Calculated properties

rSCAN run on TiNiSi2, thin (100)-oriented layer, ~8 Å thick, indexed on the ordered crystal's axes, outermost Ti replaced by Hf finished: work function φ = 4.20 eV